Ag2InNiF8 (P2/m), neutral Ag vacancy, 24-atom cell, from the pure elements by rVV10 => formation energy 1.52 eV